1. N in place of O at the 180° domain wall on (010) in polar orthorhombic (Pca21) Hf0.5Zr0.5O2, with the tetragonal pattern kept and the polar layers in register, cations ordered in planes that alternate along c, charge -1, defect at (0.25, 0.75, 0.25) of the non-polar parent's cell, 3-fold O site, one defect per 53 Å² of wall, wall moving with oxygen staying in its cation tetrahedron: HSE06 on r2SCAN+rVV10 geometries (remark: not checked against measurements) pristine-wall migration barrier for the same area of wall 0.145 eV